At the PBE level, EuGd2Se4 (I-42d) shows an E_form of -1.9 eV/atom.
According to r²SCAN+rVV10, CuAuIn2Te4 (P-421m) has an E_form of -0.3 eV/atom.
According to r²SCAN, CaZnOS (P3m1) has an E_form of -2.1 eV/atom.
According to r²SCAN, Rb4Na2Pd3H6 (C2/m) has an E_form of -0.3 eV/atom.
In experiments on SiO2 (phase not stated), the formation enthalpy is -3.147 eV/atom (298.15 K, solid). At the PBE level, SiO2 (P63/mmc) shows an E_form of -2.8 eV/atom.
At the r²SCAN level, CaRh2As2 (I4/mmm) shows an E_form of -0.8 eV/atom.
At the r²SCAN level, Ca3PtSi5 (P-62m) shows an E_form of -0.7 eV/atom.
At the r²SCAN+D4 level, Pt2C2O2Cl3 (Cm) shows an E_form of -0.6 eV/atom.
According to r²SCAN+U, SrMnRhO6 (P312) has an E_form of -1.7 eV/atom.
According to PBE0, Ca4Zr3Ta2F30 (C2/m) has an E_form of -3.8 eV/atom.
Experiment gives VO (face-centred cubic, Fm-3m) a formation enthalpy of -431.8 kJ/mol, or -2.238 eV/atom (298 K). At the HSE06+D3 level, VO (vanadium(II) oxide) (Pmmn) shows an E_form of -2.5 eV/atom.
At the PBE level, La2SbO2 (Ibam) shows an E_form of -2.7 eV/atom.